Computed values

AlF6LiRb2 in Pmm2, no. 25 by r²SCAN → magnetic moment per atom 0.00 μB/atom
GaInMg5 in P4/mmm, no. 123 by GGA-PBEsol → magnetic moment per atom 0.00 μB/atom
Br2Li3N3 in C2/m, no. 12, compare: mixture by GGA-PBE → equilibrium volume V0 (GGA-PBE) 16.38 Å^3/atom, energy of formation calculated with the PBE functional -0.816 eV/atom
jacutingaite-type HgPd2Se3 by r²SCAN → plasma energy (minimum over polarisation directions) 1.48 eV, visible light transmission (VLT) at 200 nm film thickness 0.0 %
CuK2P in Cmcm, no. 63 by r²SCAN → average volume per atom 26.0 Å^3/atom
ClLaTe in P4/nmm, no. 129 by r²SCAN+rVV10 → electron effective mass for density of states calculations 0.47 m_0, m*e along the lightest axis 0.35 m_0, electron effective mass in the heaviest direction 0.87 m_0, splitting between the lowest and next conduction bands at the conduction band minimum 1.16 eV, hole density-of-states effective mass 1.18 m_0, mh* along the lightest direction 0.63 m_0
Br2NbSe2 in C2/m, no. 12 by r²SCAN → maximum eigenvalue of the hole effective-mass tensor 5.03 m_0, hole density-of-states effective mass 3.30 m_0, vertical energy spacing from the valence band edge to the next band below 1.10 eV, minimum splitting between the top two valence bands near the VBM 0.84 eV
Tl2Al2Sb2O7 in P-3m1 by a calculation of effective masses (r²SCAN on HSE06's structure, without spin-orbit coupling) → mean hole effective mass mh* 5.67 m_0, electron effective mass for density of states calculations 0.89 m_0, m*e along the lightest axis 0.53 m_0, electron effective mass in the heaviest direction 0.66 m_0, splitting between the lowest and next conduction bands at the conduction band minimum 1.12 eV, hole density-of-states effective mass 14.78 m_0
ScTa3N6 in R-3 by r²SCAN, of the electrons alone, at long wavelengths → n 3.109, linear birefringence 0.128
LaRuSi2Tc in I-4m2, no. 119 by linear response in PBEsol → λ 0.44
LiPdTe in F-43m, no. 216 by r²SCAN → ρ 6.74 g cm⁻³, ΔE vs. competing phases 57 meV atom⁻¹, atomisation energy per atom 3.36 eV/atom, Fermi-level density of states 0.49 per eV per atom
lanthanum magnesium titanate in P21/m, no. 11 by r²SCAN → magnetic moment per atom 0.00 μB/atom
tantalum dihydride in Fm-3m, no. 225 by r²SCAN → formation energy from the elements -0.11 eV/atom
KSbSnSr3 in Pmc21, no. 26 by r²SCAN+rVV10 → magnetic moment per atom 0.00 μB/atom
Ba3CrN3 in P63/m by GGA-PBE → minimum plasma frequency over all directions 0.36 eV, plasma frequency maximized over polarization directions 2.02 eV, RMS Fermi velocity vF,rms 3.18 10⁵ m/s, ρλ product 117.6 10⁻¹⁶ Ω m², minimum ρλ over the transport axes 42.7 10⁻¹⁶ Ω m², ρλ along the worst axis 962.2 10⁻¹⁶ Ω m²
Hf3Ir in I-42m, no. 121 by GGA-PBEsol → majority-minus-minority spin polarisation of the current 0.0 %